DFT results

We ran r2SCAN+rVV10 with HSE06 band edges on ScSe (100)/Rb2Te (110) (remark: this method failed a lab check: a barrier's change between two metals on one substrate) and found that its electron barrier is 0.322 eV and its hole barrier is 2.20 eV.
When Au/GaP (110) is calculated with r2SCAN with HSE06 band edges (remark: this method failed a lab check: a barrier's change between two contacts on one III–V crystal; this method failed a lab check: a barrier's change between two nitrides or other such compounds on Si or Ge), the electron barrier is 1.46 eV and the hole barrier is 0.779 eV. Measurements on Au on GaP find a Schottky barrier for electrons of 1.3 eV (300 K, n-type, chemically etched surface, I-V) and a Schottky barrier for holes of 0.72 eV (300 K).
When Ag/AlP (001) is calculated with r2SCAN with HSE06 band edges (remark: this method failed a lab check: a barrier's change between two contacts on one III–V crystal; this method failed a lab check: a barrier's change between two nitrides or other such compounds on Si or Ge), the electron barrier is 0.889 eV and the hole barrier is 1.37 eV.
We ran r2SCAN+rVV10 with HSE06 band edges on TiW (110) [bcc (110)]/YScO3 (100) (remark: this method failed a lab check: a barrier's change between two metals on one substrate) and found that its electron barrier is 1.78 eV and its hole barrier is 4.52 eV.
When Fm-3m ZrN(100) on R-3c AlF3(10-14) is calculated with r2SCAN+rVV10 with HSE06 band edges (remark: this method failed a lab check: a barrier's change between two metals on one substrate), the electron barrier is 2.29 eV and the hole barrier is 8.45 eV.
We ran r2SCAN+rVV10 with HSE06 band edges on MoSe2 monolayer in contact with TaC (100) (remark: this method failed a lab check: a barrier's change between two contacts, against spectra) and found that its electron barrier is 0.309 eV and its hole barrier is 1.50 eV.
We ran r2SCAN+rVV10 with HSE06 band edges on Pt (111)/SnWO4 (010) (remark: this method failed a lab check: a barrier's change between two metals on one substrate) and found that its electron barrier is 0.792 eV and its hole barrier is 0.986 eV.
We ran r2SCAN+rVV10 with HSE06 band edges on Fm-3m Cu(100) on F-43m SiGe(110) (remark: this method failed a lab check: a barrier's change between two metals on one substrate) and found that its electron barrier is 0.798 eV and its hole barrier is 0.210 eV.
We ran r2SCAN+rVV10 with HSE06 band edges on VN (100)/ScAlCO (10-11) (remark: this method failed a lab check: a barrier's change between two metals on one substrate) and found that its electron barrier is 0.340 eV and its hole barrier is 0.829 eV.
When Eu/BeTe (110) is calculated with r2SCAN with HSE06 band edges (remark: this method failed a lab check: a barrier's change between two contacts on one III–V crystal; this method failed a lab check: a barrier's change between two nitrides or other such compounds on Si or Ge), the electron barrier is 1.17 eV and the hole barrier is 1.24 eV.
We ran r2SCAN+rVV10 with HSE06 band edges on Ag (111)/Sm2O2S (01-11), coincidence cell 2 (remark: this method failed a lab check: a barrier's change between two metals on one substrate; 4f levels left out) and found that its electron barrier is 1.51 eV and its hole barrier is 2.43 eV.
We ran r2SCAN+rVV10 with HSE06 band edges on Ti (0001)/GaSe (0001) (P6_3/mmc), coincidence cell 2 (remark: this method failed a lab check: a barrier's change between two metals on one substrate) and found that its electron barrier is 1.40 eV and its hole barrier is 0.390 eV.
We ran r2SCAN+rVV10 with HSE06 band edges on Ni2B (211)/cubic ZnS (110) (remark: this method failed a lab check: a barrier's change between two metals on one substrate) and found that its electron barrier is 1.41 eV and its hole barrier is 2.00 eV.
When Fm-3m Al(100) on Fd-3m ZnGa2O4(110) is calculated with r2SCAN+rVV10 with HSE06 band edges (remark: this method failed a lab check: a barrier's change between two metals on one substrate), the electron barrier is 0.0790 eV and the hole barrier is 4.34 eV.
We ran r2SCAN+rVV10 with HSE06 band edges on MoTe2 monolayer in contact with Rh (111) (remark: this method failed a lab check: a barrier's change between two contacts, against spectra) and found that its electron barrier is 0.802 eV and its hole barrier is 0.574 eV.
We ran r2SCAN+rVV10 with HSE06 band edges on YGe (001)/NaCl (100) (remark: this method failed a lab check: a barrier's change between two metals on one substrate) and found that its electron barrier is 1.33 eV and its hole barrier is 5.35 eV.
When La(111) on SrF2(111) (fluorite structure) is calculated with r2SCAN+rVV10 with HSE06 band edges, the electron barrier is 1.89 eV.
When Cu (100)/NaBr (100) is calculated with r2SCAN+rVV10 with HSE06 band edges (remark: this method failed a lab check: a barrier's change between two metals on one substrate), the electron barrier is 1.70 eV and the hole barrier is 3.63 eV.
We ran r2SCAN+rVV10 with HSE06 band edges on α-In2Se3 monolayer (octahedral In down) in contact with Ti2CCl2 (remark: this method failed a lab check: a barrier's change between two contacts, against spectra) and found that its electron barrier is -0.113 eV and its hole barrier is 1.65 eV.
When PtTe2 monolayer in contact with In (001) is calculated with r2SCAN+rVV10 with HSE06 band edges (remark: this method failed a lab check: a barrier's change between two contacts, against spectra), the electron barrier is 0.661 eV and the hole barrier is -0.00966 eV.
We ran r2SCAN+rVV10 with HSE06 band edges on Ag (111)/GaSb (111)A (remark: this method failed a lab check: a barrier's change between two metals on one substrate) and found that its electron barrier is 0.379 eV and its hole barrier is 0.236 eV. Experiment gives Ag on GaSb a Schottky barrier for electrons of 0.45 eV (300 K, n-type; average where reported values spread).
We ran r2SCAN with HSE06 band edges on Er3Si5/AlSb (001) (remark: this method failed a lab check: a barrier's change between two contacts on one III–V crystal; this method failed a lab check: a barrier's change between two nitrides or other such compounds on Si or Ge; 4f levels left out) and found that its electron barrier is 0.709 eV and its hole barrier is 0.863 eV.
When AuGa2/InAs (110) is calculated with r2SCAN with HSE06 band edges (remark: this method failed a lab check: a barrier's change between two contacts on one III–V crystal; this method failed a lab check: a barrier's change between two nitrides or other such compounds on Si or Ge), the electron barrier is -0.344 eV and the hole barrier is 0.593 eV.
We ran r2SCAN+rVV10 with HSE06 band edges on NiSb2 (101)/MgSb2O6 (100) (remark: this method failed a lab check: a barrier's change between two metals on one substrate) and found that its electron barrier is -0.120 eV and its hole barrier is 3.39 eV.